Calculated properties

crystal & symmetry & case & functional & remark & electron affinity [eV] \\
\hline
cubic intermetallic MgInBi & F-43m & (110) slab, t$_{film}$ = 5.0 Å & HSE06 hybrid DFT & - & 3.53 \\
monoclinic calcium zinc arsenide CaZnAs & C2/m & (001) slab, t$_{film}$ = 12.7 Å & SG4 & - & 2.55 \\
rhombohedral ordered Sn$_{0.5}$Ge$_{0.5}$Se$_{0.5}$Te$_{0.5}$ & R3m & (11-20) slab, t$_{film}$ = 10.5 Å & DFT (PBEsol) & - & 4.18 \\
orthorhombic ordered Mg$_{0.4}$Hg$_{0.2}$Zn$_{0.4}$Te & Imm2 & (100) slab, t$_{film}$ = 4.4 Å & r2SCAN+rVV10 & - & 3.16 \\
trigonal GaSiO$_{3}$ & P-31m & (11-20) slab, t$_{film}$ = 9.4 Å & HSEsol & - & 3.53 \\
Al$_{2}$Ga$_{3}$NP$_{4}$ & - & (010) film, thickness t ≈ 8 Å (ordered-cell indices), As substitution at the outermost P sites & HSE06 hybrid DFT & - & 3.74 \\
YTaN2O & Pmc21 & (110) surface, 9.4 Å film & r2SCAN meta-GGA & - & 3.19 \\
rhombohedral Al$_{2}$InB$_{2}$As$_{5}$ & R3m & (11-20) slab, t$_{film}$ = 7.6 Å & HISS & - & 4.06 \\
hexagonal zinc molybdenum nitride ZnMoN$_{2}$ & P6$_{3}$/mmc & (11-20) slab, t$_{film}$ = 4.3 Å & HSE06 hybrid DFT & - & 3.89 \\
KNa2P & Pmmn & (100) surface, 4.9 Å film & r2SCAN+rVV10 & - & 2.20 \\
tetragonal PbAgSeF & P4/nmm & (100) slab, t$_{film}$ = 6.1 Å & r2SCAN meta-GGA & - & 3.71 \\
Ba2Cu2O3 & C2/m & (100) surface, 6.5 Å film & SG4 & - & 1.68 \\
orthorhombic cadmium mercury telluride Cd$_{2}$HgTe$_{3}$ & Cmc2$_{1}$ & (100) slab, t$_{film}$ = 13.8 Å & r2SCAN+rVV10 & - & 4.03 \\
ZrSe2I2 & - & sheet & HSE12s & - & 4.27 \\
PbAt2 & R-3m & sheet, 2 layers & r2SCAN+rVV10 & - & 3.81 \\
trigonal ordered GaP$_{0.5}$Sb$_{0.5}$ & P3m1 & (11-20) slab, t$_{film}$ = 8.1 Å & DFT (PBEsol) & - & 3.93 \\
orthorhombic beryllium zinc selenide BeZnSe$_{2}$ & Pmn2$_{1}$ & (100) slab, t$_{film}$ = 9.5 Å & DFT-LDA & - & 3.69 \\
monoclinic calcium zirconium tin sulfide Ca$_{2}$ZrSnS$_{6}$ & P2$_{1}$/c & (010) slab, t$_{film}$ = 14.0 Å & DFT (PBEsol) & - & 5.17 \\
trigonal InBP$_{2}$ & P3m1 & (11-20) slab, t$_{film}$ = 5.4 Å & HSE06 hybrid DFT & - & 4.56 \\
In5GaSe3S3 & Cm & sheet, 1 layer & r2SCAN+D3(BJ)-ATM & - & 4.29 \\
rhombohedral ordered Cd$_{0.2}$Hg$_{0.8}$Se$_{0.4}$Te$_{0.6}$ & R3m & (11-20) slab, t$_{film}$ = 6.8 Å & DFT-LDA & - & 4.04 \\
Mg3Bi2 & R-3c & (0001) surface, 17.2 Å film & LAK & - & 4.54 \\
monoclinic magnesium niobium oxide Mg$_{2}$Nb$_{2}$O$_{7}$ & C2/m & (110) slab, t$_{film}$ = 10.4 Å & mTASK & - & 2.76 \\
orthorhombic SbAsTe$_{3}$ & Pnma & sheet, 1 layer thick & TASK & - & 3.65 \\
orthorhombic PbCN$_{2}$ (lead carbodiimide) & Pnma & sheet, 2 layers thick & MS1 & - & 2.41 \\
orthorhombic barium palladium sulfide BaPdS$_{2}$ & Cmcm & (110) slab, t$_{film}$ = 17.0 Å & HSEsol & - & 2.72 \\
tetragonal rubidium sodium tantalum selenide RbNa$_{2}$TaSe$_{4}$ & I-42m & (100) slab, t$_{film}$ = 15.1 Å & BEEF-vdW & - & 4.01 \\
monoclinic ordered PtS$_{1.5}$Se$_{0.5}$ & P2$_{1}$/m & sheet, 1 layer thick & DFT-LDA & - & 4.82 \\
Mo2SSe2Te & - & sheet & HISS & doubtful & 4.13 \\
monoclinic ordered In$_{0.5}$Ga$_{0.25}$Al$_{0.25}$Te & C2 & (100) slab, t$_{film}$ = 7.0 Å & HISS & - & 3.79 \\
orthorhombic ordered Ga$_{0.8}$Al$_{0.2}$P$_{0.2}$Sb$_{0.8}$ & Imm2 & (100) slab, t$_{film}$ = 6.4 Å & HSE06 hybrid DFT & - & 4.57 \\
CrPd2O6 & - & neutral O vacancy (next to 1 Cr and 2 Pd) in a sheet, 27-atom cell & PBEsol+U & doubtful: the run may have ended in a false, metastable or unconverged electronic or spin state & 7.22 \\